First-principles data

Q: What does r2SCAN ΔSCF on r2SCAN+rVV10 geometries give for a Cl atom (bonded to Hf, and to Si of the surface) of intact adsorbed HfCl4 on clean (010)-oriented NiSi surface (Pnma convention, b shorter than a and c) (0.89 nm⁻² coverage) (remark: its lab check passed, but had no case like this; the thin slab distorts; the surface is metastable, as it has a lower form)?
A: The Cl 2p3/2 BE (vs. E_F, one-point calibration to experiment) is 199.46 eV.

Task: estimate the HSE06-D3(BJ)//r2SCAN+rVV10 result for a neutral N atom on Si's site in H-covered Si(001)-2×1 (2.36 nm² cell) (remark: r2SCAN+rVV10 missed its lab check).
Answer: segregation energy from the ninth atomic layer to the top atomic layer, with that site's H gone to the gas as ½ H2 (negative if favourable) -1.39 eV

Q: What does HSE06 (partly with r2SCAN force constants) + T-matrix and Boltzmann transport give for N on O's site in α-Al2O3 (R-3c) (neutral, 1 unpaired electron, averaged over directions) (remark: the same calculation in r2SCAN missed its lab check; leaves out scattering by the defect's spin or reorientation)?
A: The κ_L at 300 K with 1 × 10¹⁷ defects/cm³ is 37.3 W m⁻¹ K⁻¹, the κ_ph (T = 300 K, n_def = 1 × 10¹⁸ cm⁻³) is 37.3 W m⁻¹ K⁻¹, the κ_L at 300 K with 1 × 10¹⁹ defects/cm³ is 37.2 W m⁻¹ K⁻¹, the k_ph (300 K, defect conc. 1e20 cm⁻³) is 36.3 W m⁻¹ K⁻¹ and the phonon heat conductivity for 1 × 10²¹ defects per cubic centimeter at 300 K is 30.9 W m⁻¹ K⁻¹.

Q: What does HSE06 on r2SCAN geometries give for F-43m SiGe containing 8.7×10²⁰ cm⁻³ of Bi_Si defects (3.7% of Si sites) (ordered-alloy model without spin-orbit coupling, periodic arrangement of neutral dopant atoms, undoped bulk r2SCAN cell dimensions) (remark: not checked against measurements)?
A: The Fermi energy referenced to the CBM (RBA, dopant-free host, same electron density) is 0.269 eV and the Fermi-level DOS of the undoped crystal in the rigid-band approximation (RBA) at the same electron density n is 5.2e+21 per eV per cm³.

Q: What does HSE06 give for wurtzite-type AlN substituted with beryllium on 18.8% of the cation sites and compensating nitrogen vacancies on 6.25% of the nitrogen sites (fully relaxed, single Al39Be9N45 SQS) (remark: not checked against measurements)?
A: The lattice parameter a is 3.087 Å and the c is 4.902 Å.

Q: What does LAK on r2SCAN geometries give for an O atom (bonded to 3 In and 2 Zn at 2.10 to 2.29 Å) in amorphous 5:1:6 indium-gallium-zinc oxide (defect-free, melt-quenched sample 4) (remark: such values missed their lab check; a learned potential made the glass)?
A: The C_Q(¹⁷O) is -1.28 MHz.

Q: What does harmonic transition-state theory on r2SCAN+rVV10//rev-vdW-DF2 give for the reaction AlHCl* → AlH* + Cl* on Al-terminated γ-TiAl(110) (remark: the same calculation in rev-vdW-DF2 missed its lab check on barriers; the slab's lower magnetic state isn't used)?
A: The lg(k_fwd/s⁻¹) at 200 °C is 9.3, the lg(k_fwd/s⁻¹) at 300 °C is 9.9, the lg(k_fwd/s⁻¹) at 400 °C is 10.3 and the log10 k_b (s⁻¹ per site, unit coverages) at 300 °C is 11.6.

Task: estimate the r2SCAN with HSE06 band edges result for an interstitial Ta atom (Ta(i)) in β-silicon nitride (μ_i = μ_i(pure element) for every species) (remark: a lower state may be missing; not checked against measurements).
Answer: E_form (E_F at midgap) 5.86 eV and stable charge state q at midgap E_F 2 e

Task: estimate the HSE06 result for a vacant O site near the interface of amorphous Al2O3 on bixbyite-phase In2O3(001) (in bixbyite In2O3, 7.3 Å from interface 1) (remark: one site in one model; shallow levels aren't counted).
Answer: stable charge state across the band gap of bixbyite In2O3 2 e

Q: What does TASK give for Ca2MgPd2 (Immm) (remark: not checked against measurements)?
A: The S_F, summed over both spins is 21.5 Å⁻², the Fermi velocity averaged over the Fermi surface is 8.39 ×10⁵ m/s and the N(E_F) is 0.383 states/(eV atom).

Q: What does transition-state theory on r2SCAN+rVV10 give for the reaction SiMe3(NMe2) → SiC5H15N(H)* (in which the surface's O-H bond parts, with what it took from the surface in brackets; SiMe3(NMe2) = (dimethylamino)trimethylsilane) on GaN(0001) with 3/4 ML OH and 1/4 ML H2O on the top-layer Ga atoms (surface cell area 1.05 nm², p = 10 Pa) (remark: this method missed its lab check on sticking probabilities; no saddle was found; the polar slab has an unscreened field; the product can fall back, so it assumes a further step that takes 1 s; the slab has a lower form)?
A: The log₁₀ of the net reaction rate per surface site (s⁻¹) at 150 °C, side reactions ignored is -5.3, the log₁₀ of the net reaction rate per surface site (s⁻¹) at 250 °C, side reactions ignored is -7.0, the log₁₀ of the net reaction rate per surface site (s⁻¹) at 350 °C, side reactions ignored is -8.2 and the log₁₀ of the net reaction rate per surface site (s⁻¹) at 450 °C, side reactions ignored is -9.0.

Task: estimate the LAK + Boltzmann transport with a constant relaxation time result for Nb3Ir (Pm-3n) (r2SCAN structure) (remark: the same calculation in r2SCAN missed its lab check on Hall coefficients for a constant mean free path; the mean Hall coefficient's sign depends on the scattering that is assumed).
Answer: ordinary Hall coefficient for ω_cτ ≪ 1 at 295 K (R_H < 0 for electrons) 0.319 ×10⁻¹⁰ m³/C

Task: estimate the ωB97M-V/SMD//B3LYP-D4 result for the aqueous cleavage of the Ti-O bond of Ti(OH)3-OTi(OH)3 (a cluster model of TiO2) by H2SO4 (3 further explicit waters, etchant at 1 mol/L, its parts already together, a path on which the metal first binds the new group) (remark: this method missed its lab check; a lower path may exist; the metal has fewer neighbors than in many solids, so may react far more easily than its film; the metal may hold too few waters; ωB97M-V's barriers on metals are below measured ones; forms with a further bridge, which can be much lower, were left out).
Answer: ΔG‡ at 25 °C (maximum rise in G from the reactants or any prior minimum) 44.3 kJ mol⁻¹ and decadic logarithm of the Eyring–Polanyi rate per bond in s⁻¹ at 25 °C with the pre-formed etchant complex at 1 mol dm⁻³ 5.0

Task: estimate the rev-vdW-DF2 result for dissociation of adsorbed MoF6 into MoF5* and F* on Si-terminated t-MoSi2(112) (tetragonal) (remark: this method missed its lab check; the saddle is mainly another motion than the bond's breaking).
Answer: E_TS − E_IS, with the adsorbed reactant as initial state 0.33 eV and apparent activation energy relative to the gas-phase reactant -2.13 eV

Task: estimate the CCSD(T)//ωB97X-D3(BJ) result for the gas-phase dissociative ionization e⁻ + SiH2(py) → SiH(py)⁺ + H + 2 e⁻ (py: pyridine) (remark: not checked against measurements).
Answer: thermochemical threshold E_th(0 K) 8.97 eV

Task: estimate the PBE0-D3(BJ) on r2SCAN+rVV10 geometries result for the reaction Si-CH3 + HF → Si-F + CH4 of one molecule with one Si-CH3 bond in carbon-doped oxide (SiCOH) with two CH3 for every three Si (amorphous Si27C18O45H54 model) (typical-bond average, N = 3) (remark: barely checked against measurements; the glass is a bond-switching model; probably about 0.2 eV too low, to judge by coupled cluster on molecules).
Answer: transition state energy E_TS (referenced to the free gas and pristine glass) 1.59 eV and energy barrier relative to the most stable pre-reaction complex at the bond 1.97 eV

Task: estimate the optB88-vdW//rev-vdW-DF2 result for C2H4 on the mixed cobalt/silicon-terminated CoSi2 (110) surface (remark: the same calculation in rev-vdW-DF2 missed its lab check on binding energies).
Answer: adsorption free energy in the harmonic approximation at 200 °C and 10 Pa -0.21 eV, adsorption free energy in the harmonic approximation at 300 °C and 10 Pa 0.04 eV and adsorption free energy in the harmonic approximation at 400 °C and 10 Pa 0.30 eV

Task: estimate the ωB97M-V//ωB97X-D3(BJ) result for the gas-phase dissociation GaMe(OH2) → Ga(OH2) + CH3 (remark: not checked against measurements).
Answer: dissociation energy at 0 K 2.69 eV

Q: What does HSE06 on r2SCAN+rVV10 geometries give for ilmenite-type LaYO3 (stress-free, space group R-3) (remark: not checked against measurements; the ilmenite-type cell's phonons weren't tested)?
A: The calculated bandgap is 5.52 eV.

Q: What does harmonic transition-state theory on r2SCAN+rVV10//rev-vdW-DF2 give for Ru(CO)2(ads) → Ru(CO)(ads) + CO(ads) on O-covered Ru(0001), initial O coverage 11.8 atoms nm⁻² (slab area 1.02 × 10⁻¹⁴ cm² per cell) (remark: the same calculation in rev-vdW-DF2 missed its lab check on clean surfaces' barriers; the barrier may be too high, as the path starts above the reactants' lowest state; the saddle has no imaginary mode on a rigid slab; the barrier may be too low, as DFT didn't follow the whole path)?
A: The lg(k_fwd/s⁻¹) at 200 °C is 4.2, the lg(k_fwd/s⁻¹) at 300 °C is 5.6, the lg(k_fwd/s⁻¹) at 400 °C is 6.6 and the log10 k_b (s⁻¹ per site, unit coverages) at 300 °C is 5.4.

Task: estimate the PBE0-D3(BJ) result for the gas-phase reaction CH3C(CH3)NC(CH3)O → CH3C(CH3)N + CH3CO (remark: not checked against measurements).
Answer: reaction enthalpy Δ_rH at T = 298 K 318.6 kJ mol⁻¹ and reaction entropy change, ΔS_r, at 298 K and 1 bar 178 J/(mol K)

Q: What does ωB97X-D3(BJ) give for gaseous Cu(thd)⁺ (doublet, cation of: (2,2,6,6-tetramethyl-3,5-heptanedionato)copper)?
A: The central atom–ligand distance d(Cu–O) is 1.803 Å and the θ_O-Cu-O is 103 deg.

Task: estimate the B2GP-PLYP-D3(BJ)//ωB97X-D3(BJ) result for the gas-phase dissociation TaCl4(NHMe) → TaCl4 + NHMe (remark: not checked against measurements).
Answer: dissociation energy at 0 K 3.60 eV

Q: What does r2SCAN+rVV10 give for a free-standing (011) slab of polar orthorhombic (Pca21) ZrO2 with 8 cation layers (c as the polar axis, 2 O removed from each side per 38 Å² cell, 2 F added for every O removed) (remark: the same calculation in HSE06 missed its lab check; it may have no barrier to the lower form; only metastable; the k-mesh can miss a band edge)?
A: The IE from the bulk valence band edge (P⁺ face) is 8.80 eV and the ionisation energy from the bulk band edge (polarisation's negative face) is 10.26 eV.

Q: What does optB88-vdW//rev-vdW-DF2 give for N(CH3)2/CoSi(100), Co/Si-terminated surface (slab area 1.17 × 10⁻¹⁴ cm² per cell) (remark: not checked against measurements)?
A: The mean energy of formation per adspecies at a surface density of 6.0 nm⁻², relative to CH4(g), NH3(g) and H2(g) is 1.55 eV.

Q: What does r2SCAN with semicore states give for an O atom (bonded to 3 In at 2.04 to 2.07 Å) in amorphous 2:2:1 indium-gallium-zinc oxide (defect-free, melt-quenched sample 6) (remark: such values missed their lab check; a learned potential made the glass)?
A: The C_Q(¹⁷O) is 4.51 MHz.

Q: What does HSEsol give for the W–vacancy complex (W(In)–V(Ga)) in IGZO (P2/m) (ordered cation sublattice, most stable configuration taken separately for each charge state) (remark: the supercell may bias an open shell's anisotropy; not checked against measurements)?
A: The linear strain dependence of the formation energy under in-plane biaxial tension on (001), defect charge +1, Fermi level pinned at the valence band edge is 26 meV/% and the rate of change of formation energy with axial tensile strain, stress applied along [100] only, charge +1, electron chemical potential at the valence band maximum is 3 meV/%.

Q: What does ωB97X-D3(BJ) give for gaseous Ta(CH2Ph)Cl4 (name: (benzyl)tetrachlorotantalum)?
A: The Hirshfeld charge of the tantalum atom is 0.59 e, the Hirshfeld charge on the benzyl ligand is 0.01 e, the min. signed Hirshfeld charge on one Cl atom is -0.16 e and the maximum Hirshfeld partial charge among the Cl atoms is -0.14 e.

Q: What does r2SCAN+rVV10//rev-vdW-DF2 give for loss of one H atom from adsorbed CH2NH to the surface, forming CH2N* and H*, on Si-terminated Mo3Si(110) (remark: the same calculation in rev-vdW-DF2 missed its lab check)?
A: The E_TS − E_IS, with the adsorbed reactant as initial state is 1.44 eV and the apparent activation energy relative to the gas-phase reactant is -0.33 eV.

Task: estimate the RPBE on rescaled rev-vdW-DF2 geometries result for Si substituting for one Al atom at a depth of 2.9 Å in Al-terminated NiAl(100) (remark: the same calculation in rev-vdW-DF2 missed its lab check on pure metals).
Answer: seg. energy (ref. like site at depth 5.7 Å, negative favors this site) 0.12 eV

Q: What does r2SCAN+rVV10 give for a pseudomorphically strained Rh thin film on an adsorbate-free Ta-terminated θ-TaN(0001) substrate (remark: this method missed its lab check on wetting; the slab's magnetism may be an artefact)?
A: The differential formation energy per atom of monolayer 1, unstrained bulk metal reference (wetting if negative) is -1.19 eV, the per-atom energy of added monolayer 2 with the unstrained bulk metal as zero is 0.69 eV, the per-atom energy of added monolayer 3 with the unstrained bulk metal as zero is 0.23 eV, the areal energy cost of depositing the first monolayer from the bulk metal (negative if favorable) is -2.57 J/m^2 and the adsorption energy per atom of the first monolayer, free-atom reference (positive = exothermic) is 6.98 eV.

Task: estimate the r2SCAN with HSE06 band edges + a polaron self-interaction correction result for a Na substitutional on Al (Na(Al)) in Al7GaN8 (Cm) (ordered alloy, Wyckoff position 2a, coordinated by 4 N at an average distance of 1.90 Å) (remark: a lower state may be missing; the host's gap may be too narrow).
Answer: (−/2−) thermodynamic transition level above the valence band edge 2.25 eV and (−/2−) thermodynamic transition level below the conduction band edge 2.98 eV